CdHg3Se2Te2 in Cmm2, No. 35 was studied in PET-OMAD-S (machine-learned potential), where its volume per atom equals 31.5 Å^3/atom.

Within HSE06, Ba2SrPbPt2O6 in Cm (+0.8% biaxial strain in the (010) plane) is found to have a volume per atom of 16.7 Å^3/atom.

Within optB86b-vdW, Pb5Si3 in P-43m, No. 215 is found to have a volume per atom of 33.5 Å^3/atom.

InAl3P3Sb in Amm2 was studied in PET-OMat-S (machine-learned potential), where its volume per atom equals 24.2 Å^3/atom.

HfPd2Cu in P4/mmm, No. 123 was studied in PBEsol, where its volume per atom equals 15.1 Å^3/atom.

Within PET-OMat-S (machine-learned potential), PtAl7 in Fmmm, No. 69 is found to have a volume per atom of 15.8 Å^3/atom.

MgLa2SiO6 in R-3, No. 148 was studied in PBEsol, where its volume per atom equals 10.9 Å^3/atom.

Within r2SCAN, Lu2O2Te in P-3m1, No. 164 (-1% (10-10) biaxial strain) is found to have a volume per atom of 17.6 Å^3/atom.

Within GAM, TaO2F (tantalum dioxyfluoride) in Imma, No. 74 is found to have a volume per atom of 15.4 Å^3/atom.

Au3GaAlSb5 in R3m, No. 160 was studied in PBEsol, where its volume per atom equals 28.6 Å^3/atom.

NiAuIn in Imma was studied in r²SCAN+rVV10, where its volume per atom equals 18.0 Å^3/atom.

Within r2SCAN, In3GaSe6 in R3, No. 146 is found to have a volume per atom of 24.7 Å^3/atom.

In4N2PAs in Cm, No. 8 was studied in r2SCAN, where its volume per atom equals 20.9 Å^3/atom.

Within HSE12s, Al5N2P2Sb in R3m, No. 160 ([11-20] axis strained uniaxially by +0.75%) is found to have a volume per atom of 17.2 Å^3/atom.

CdSnPAs in R3m, No. 160 was studied in LDA, where its volume per atom equals 26.2 Å^3/atom.

Within r²SCAN+D3(BJ), AuPSe4 in P-1, No. 2 is found to have a volume per atom of 28.6 Å^3/atom.

PbSn3Te4 in Cmmm, No. 65 was studied in optB88-vdW, where its volume per atom equals 34.3 Å^3/atom.

Within r2SCAN, TaAuAg in P4/nmm, No. 129 is found to have a volume per atom of 17.4 Å^3/atom.

TaW2MoAs4 in Amm2, No. 38 was studied in r2SCAN, where its volume per atom equals 16.4 Å^3/atom.

Within MS-PBEl, Ta2Li in P21/m is found to have a volume per atom of 17.7 Å^3/atom.

Within WC, BaAg2Te2 in P-3m1, No. 164 is found to have a volume per atom of 29.7 Å^3/atom.

Within HSE06, TaRhNiLi in I-4m2, No. 119 is found to have a volume per atom of 13.3 Å^3/atom.

Within CHGNet 0.3.0 (machine-learned potential), Ca2Pt5AuAl4 in Cmmm, No. 65 is found to have a volume per atom of 18.4 Å^3/atom.

Within r2SCAN, Sr2SnO2SeS in Cm, No. 8 (+1% (100) biaxial strain) is found to have a volume per atom of 21.0 Å^3/atom.

Within r2SCAN, VTiCN in R3m, No. 160 is found to have a volume per atom of 9.3 Å^3/atom.

AlB5N6 in P3m1, No. 156 was studied in GFN1-xTB (tight binding), where its volume per atom equals 6.8 Å^3/atom.

Within HSE06, PbB2SnO6 in R-3, No. 148 is found to have a volume per atom of 12.2 Å^3/atom.

YAgSSe in Cmm2, No. 35 was studied in MACE-MPA-0 (machine-learned potential), where its volume per atom equals 23.4 Å^3/atom.

Within r²SCAN+D3(BJ), H6O2ICl in R3m, No. 160 is found to have a volume per atom of 13.7 Å^3/atom.

Mg3ZnO4 in Cmmm, No. 65 (+1% (001) biaxial strain) was studied in r2SCAN, where its volume per atom equals 9.5 Å^3/atom.

Ag2In2SeS3 in C2, No. 5 (+1% (001) biaxial strain) was studied in HSE06, where its volume per atom equals 25.8 Å^3/atom.

Within PBEsol, Fe5NiGa2 in I4/mmm is found to have a volume per atom of 11.5 Å^3/atom.